r2SCAN+rVV10 run on amorphous C72H13N8Si7 at 3.075 g/cm³ (remark: a learned potential made the glass) finished: Young's modulus = 516.437 GPa, mean coordination = 3.707, mean bond length = 1.568 Å, formation energy = 0.387 eV/atom, pressure = 19.681 GPa
r2SCAN+rVV10 run on amorphous Si50N39H11 at 2.552 g/cm³ (remark: a learned potential made the glass) finished: Young's modulus = 164.405 GPa, mean bond length = 1.894 Å, formation energy = -0.642 eV/atom, pressure = -1.521 GPa
r2SCAN+rVV10 run on amorphous C59H20Si11O10 (mass density 2.711 g cm⁻³) (remark: a learned potential made the glass) finished: Young's modulus = 281.484 GPa, mean coordination = 3.430, mean bond length = 1.590 Å, formation energy = -0.102 eV/atom, pressure = 12.295 GPa
r2SCAN+rVV10 run on amorphous Si58N26H16 (mass density 2.060 g cm⁻³) (remark: a learned potential made the glass) finished: Young's modulus = 92.950 GPa, mean coordination = 3.651, mean bond length = 2.056 Å, formation energy = -0.315 eV/atom, pressure = -2.120 GPa